Computed values

According to GGA-PBEsol, IrLaPRhSn (P4/nmm, #129) has an elastic tensor component C33 of 239.8 GPa, an elastic tensor component C44 of 73.49 GPa, a VRH Poisson's ratio of 0.303, an aggregate compressional wave velocity V_P of 4.905 km/s, a polycrystalline transverse sound velocity of 2.606 km/s and a Debye temperature from elastic constants of 328.2 K.
At the GGA-PBEsol level, Ge2Ni2Zr (P4/nmm, #129) shows an elastic tensor component C33 of 202.7 GPa, an elastic tensor component C44 of 66.09 GPa, a VRH Poisson's ratio of 0.357, an aggregate compressional wave velocity V_P of 5.350 km/s, a polycrystalline transverse sound velocity of 2.522 km/s and a Debye temperature from elastic constants of 347.3 K.
According to GGA-PBEsol, AlCaPdSi2 (I-4m2, #119) has an elastic tensor component C33 of 214.9 GPa, an elastic tensor component C44 of 64.20 GPa, a VRH Poisson's ratio of 0.269, an aggregate compressional wave velocity V_P of 6.320 km/s, a polycrystalline transverse sound velocity of 3.555 km/s and a Debye temperature from elastic constants of 456.0 K.
According to GGA-PBEsol, AsCSb2Zr4 (P-3m1, #164) has an elastic tensor component C33 of 205.6 GPa, an elastic tensor component C44 of 117.1 GPa, a VRH Poisson's ratio of 0.336, an aggregate compressional wave velocity V_P of 5.146 km/s, a polycrystalline transverse sound velocity of 2.556 km/s and a Debye temperature from elastic constants of 317.4 K.
At the GGA-PBEsol level, ZrCoBC (P4/nmm) shows an elastic tensor component C33 of 442.0 GPa, an elastic tensor component C44 of 114.0 GPa, a VRH Poisson's ratio of 0.270, an aggregate compressional wave velocity V_P of 7.842 km/s, a polycrystalline transverse sound velocity of 4.402 km/s and a Debye temperature from elastic constants of 669.3 K.
According to GGA-PBEsol, HfInNTi (P-3m1, #164) has an elastic tensor component C33 of 269.4 GPa, an elastic tensor component C44 of 99.81 GPa, a VRH Poisson's ratio of 0.233, an aggregate compressional wave velocity V_P of 5.424 km/s, a polycrystalline transverse sound velocity of 3.201 km/s and a Debye temperature from elastic constants of 425.6 K.
At the GGA-PBEsol level, ordered YGa0.2Al0.8 (P4/mmm, #123) shows an elastic tensor component C33 of 86.10 GPa, an elastic tensor component C44 of 66.98 GPa, a VRH Poisson's ratio of 0.274, an aggregate compressional wave velocity V_P of 5.056 km/s, a polycrystalline transverse sound velocity of 2.819 km/s and a Debye temperature from elastic constants of 331.1 K.
According to GGA-PBEsol, Ag2BGaO4 (I-4, #82) has an elastic tensor component C33 of 165.9 GPa, an elastic tensor component C44 of 18.45 GPa, a VRH Poisson's ratio of 0.424, an aggregate compressional wave velocity V_P of 5.253 km/s, a polycrystalline transverse sound velocity of 1.905 km/s and a Debye temperature from elastic constants of 288.5 K.
At the GGA-PBEsol level, CoNi2Sb (P4/mmm, #123) shows an elastic tensor component C33 of 313.6 GPa, an elastic tensor component C44 of 103.6 GPa and a VRH Poisson's ratio of 0.299.
At the GGA-PBEsol level, Al3Cu2Ta3 (P3m1, #156) shows an elastic tensor component C33 of 276.8 GPa, an elastic tensor component C44 of 47.22 GPa, a VRH Poisson's ratio of 0.319, an aggregate compressional wave velocity V_P of 4.659 km/s, a polycrystalline transverse sound velocity of 2.402 km/s and a Debye temperature from elastic constants of 316.4 K.
At the GGA-PBEsol level, Ba2MgS2I2 (I4/mmm) shows an elastic tensor component C33 of 54.48 GPa, an elastic tensor component C44 of 13.82 GPa, a VRH Poisson's ratio of 0.266, an aggregate compressional wave velocity V_P of 3.622 km/s, a polycrystalline transverse sound velocity of 2.046 km/s and a Debye temperature from elastic constants of 216.5 K.
According to r²SCAN, Cl5Cs2Ni (I4mm, #107) has an elastic tensor component C33 of 19.11 GPa, an elastic tensor component C44 of 7.79 GPa, a largest local spin magnetic moment μ_spin of 0.851 μB, a VRH Poisson's ratio of 0.282, an aggregate compressional wave velocity V_P of 2.518 km/s and a polycrystalline transverse sound velocity of 1.388 km/s.
At the GGA-PBEsol level, MgRh4Sb2Y (R-3m, #166) shows an elastic tensor component C33 of 118.8 GPa, an elastic tensor component C44 of 32.95 GPa, a VRH Poisson's ratio of 0.369, an aggregate compressional wave velocity V_P of 4.398 km/s, a polycrystalline transverse sound velocity of 2.002 km/s and a Debye temperature from elastic constants of 261.2 K.
According to GGA-PBEsol, La2AuSb4 (P-4m2) has an elastic tensor component C33 of 87.19 GPa, an elastic tensor component C44 of 32.60 GPa and a VRH Poisson's ratio of 0.295.
According to r²SCAN, YScZnIn (P42/mmc) has an elastic tensor component C33 of 88.70 GPa, an elastic tensor component C44 of 59.49 GPa, a VRH Poisson's ratio of 0.276, an aggregate compressional wave velocity V_P of 4.511 km/s, a polycrystalline transverse sound velocity of 2.510 km/s and a Debye temperature from elastic constants of 293.8 K.
At the GGA-PBEsol level, AuCoS2 (P63/mmc) shows an elastic tensor component C33 of 374.7 GPa, an elastic tensor component C44 of 25.37 GPa, a VRH Poisson's ratio of 0.338, an aggregate compressional wave velocity V_P of 4.790 km/s, a polycrystalline transverse sound velocity of 2.370 km/s and a Debye temperature from elastic constants of 312.7 K.
According to GGA-PBEsol, Cr2Rh3 (I4/mmm) has an elastic tensor component C33 of 454.9 GPa, an elastic tensor component C44 of 182.2 GPa, a VRH Poisson's ratio of 0.270, an aggregate compressional wave velocity V_P of 6.742 km/s, a polycrystalline transverse sound velocity of 3.784 km/s and a Debye temperature from elastic constants of 538.1 K.
At the r²SCAN level, CdIn2GeN4 (I-42m) shows an elastic tensor component C33 of 178.3 GPa, an elastic tensor component C44 of 96.23 GPa, a VRH Poisson's ratio of 0.314, an aggregate compressional wave velocity V_P of 5.888 km/s, a polycrystalline transverse sound velocity of 3.064 km/s and a Debye temperature from elastic constants of 419.8 K.
At the GGA-PBEsol level, AlCu2Zr5 (I4/mmm, #139) shows an elastic tensor component C33 of 157.5 GPa, an elastic tensor component C44 of 63.04 GPa, a VRH Poisson's ratio of 0.314, an aggregate compressional wave velocity V_P of 5.100 km/s, a polycrystalline transverse sound velocity of 2.658 km/s and a Debye temperature from elastic constants of 334.9 K.
According to rVV10, Br4Sb4Se3Te (P3m1, #156) has an elastic tensor component C33 of 32.29 GPa, an elastic tensor component C44 of 12.23 GPa, a maximum zone-centre phonon frequency ω_max of the modelled cell of 194.6 1/cm, an alloy formation enthalpy from the P3m1 parent compounds SbTeBr and SbSeBr of 2.836 meV/atom and a VRH Poisson's ratio of 0.283.
At the r²SCAN level, CaNbO8VZr (I-4m2, #119) shows an elastic tensor component C33 of 299.4 GPa, an elastic tensor component C44 of 36.48 GPa, an alloy formation enthalpy from the I-4m2 parent compounds CaZrV2O8 and CaZrNb2O8 of -14.06 meV/atom, a VRH Poisson's ratio of 0.350, an aggregate compressional wave velocity V_P of 7.132 km/s and a polycrystalline transverse sound velocity of 3.425 km/s.
According to GGA-PBEsol, TiNb7Al4C4 (P3m1) has an elastic tensor component C33 of 296.8 GPa, an elastic tensor component C44 of 141.7 GPa and a VRH Poisson's ratio of 0.227.
At the GGA-PBEsol level, HfN5Ti2V2 (I4/mmm, #139) shows an elastic tensor component C33 of 600.1 GPa, an elastic tensor component C44 of 137.5 GPa, a VRH Poisson's ratio of 0.250, an aggregate compressional wave velocity V_P of 8.291 km/s, a polycrystalline transverse sound velocity of 4.786 km/s and a Debye temperature from elastic constants of 746.9 K.
At the r²SCAN level, ordered WGe0.8Si1.2 (I4mm, #107) shows an elastic tensor component C33 of 500.4 GPa, an elastic tensor component C44 of 198.7 GPa and a VRH Poisson's ratio of 0.164.